Q: What does HSE06 hybrid DFT give for BaSnGeSbAs in P42, No. 77?
A: The formation energy is -0.51 eV/atom.

Q: What does r2SCAN+rVV10 give for TiRuTe in F-43m?
A: The calculated band gap is 1.03 eV.

Task: estimate the r2SCAN meta-GGA result for the (100) surface of Cd2ZnAlSi2As5Se in P1.
Answer: surface energy 0.48 J/m2

Task: estimate the r2SCAN meta-GGA result for Mo3O3N in P63/m.
Answer: density 6.87 g/cm³, energy above competing phases 152 meV/atom, cohesive energy 5.68 eV/atom and states at Fermi level 0.49 per eV per atom

Q: What does r2SCAN meta-GGA give for Mn3N in P6322, No. 182?
A: The formation energy is -0.33 eV/atom.
Experimentally, Mn3N (phase not stated) has a formation enthalpy of -31.2 kcal/mol (298 K).

Q: What does r2SCAN+U give for Ac3BiFe4O12 in R3?
A: The largest atomic moment is 3.93 μB, the magnetisation is 0.00 T and the lead of parallel spins over the best other order is -254 meV per magnetic atom.

Q: What does r2SCAN meta-GGA give for BaNd2MnSeS4 in C2/m, No. 12 (remark: 4f moments left out)?
A: The largest atomic moment is 4.00 μB, the magnetisation is 0.00 T and the lead of parallel spins over the best other order is -28 meV per magnetic atom.

Task: estimate the G0W0@r2SCAN, with spin-orbit coupling where it matters, averaged at 300 K, over all directions result for V2O5 in P6/mmm.
Answer: mean electron mass by G0W0 0.78 mₑ

Q: What does r2SCAN meta-GGA give for Na4ZnO3 in Cc, No. 9?
A: The electronic permittivity by r2SCAN is 3.06.

Q: What does PBEsol, at 300 K with vibrations give for ScSbO4 in I-4m2?
A: The volume at 300 K with vibrations by PBEsol is 13.45 Å³ per atom.

Task: estimate the HSE06 with independent particles, at long wavelengths result for LaMgZnNbN4 in P31, No. 144 (wavelength: 589).
Answer: long-wave refractive index by independent particles on HSE06's bands 2.43 and long-wave birefringence by independent particles on HSE06's bands 0.004

Q: What does MPB, on r2SCAN+rVV10 with the gap of HSE06 give for wurtzite SiC?
A: The shortest wavelength at which a waveguide's dispersion is anomalous is 479 nm.

Q: What does r2SCAN+rVV10 give for Li3TaTe4 in P-43m, No. 215?
A: The change of the mean refractive index with pressure is 124.94 10⁻³ per GPa, the largest stress-optic coefficient is 16.4 per TPa, the largest acousto-optic figure of merit for longitudinal sound is 287.69 10⁻¹⁵ s³/kg and the largest Brillouin figure n⁷p²/ρv is 1444.7 10⁻⁹ m² s/kg.

Q: What does r2SCAN meta-GGA give for ZnGa2GeN4 in Cmc21, No. 36 (temperature: 300)?
A: The lattice thermal conductivity along c at 300 K by the Boltzmann equation in r2SCAN is 101.93 W/(m K).

Q: What does linear response in PBEsol give for hexagonal TaB2?
A: The electron-phonon coupling λ is 0.87.

Q: What does r2SCAN+rVV10 give for La4Ru2Cl in R-3m?
A: The volume is 29.2 Å³/atom.

Q: What does r2SCAN+rVV10 give for Al7Sn2GeSiSb7 in P3m1 (temperature: 300)?
A: The lattice thermal conductivity in its best direction at 300 K by the Boltzmann equation in r2SCAN is 40.24 W/(m K), the mean lattice thermal conductivity with one isotope of each element at 300 K by the Boltzmann equation in r2SCAN is 37.97 W/(m K), the share of the heat-carrying phonons' scattering that is by four-phonon collisions at 300 K by the Boltzmann equation in r2SCAN is 16.3 %, the free path beyond which half of the heat is carried at 300 K by the Boltzmann equation in r2SCAN is 531.3 nm, the lattice thermal conductivity along a at 300 K by the Boltzmann equation in r2SCAN is 40.24 W/(m K) and the lattice thermal conductivity along b at 300 K by the Boltzmann equation in r2SCAN is 40.24 W/(m K).

Task: estimate the r2SCAN meta-GGA result for ZnGe8S in Imm2.
Answer: volume 22.3 Å³/atom

Q: What does HSE06 hybrid DFT give for PbIn2O4 in Pnma?
A: The calculated band gap is 3.22 eV.

Q: What does r2SCAN+U give for GaHfMo3O8 in P63mc?
A: The formation energy is -2.37 eV/atom.

Q: What does r2SCAN meta-GGA give for CaScTe2 in R-3m, No. 166?
A: The volume is 28.5 Å³/atom.

Task: estimate the r2SCAN meta-GGA result for the (210) surface of MoOF4 in P4/n.
Answer: surface energy 0.05 J/m2

Task: estimate the r2SCAN+rVV10 result for PtSb2Te5 in P-3m1, No. 164.
Answer: net magnetic moment 0.00 μB/atom

Task: estimate the r2SCAN+rVV10 result for TlPbF3 in Pnma.
Answer: shear modulus 11 GPa and Young's modulus 30 GPa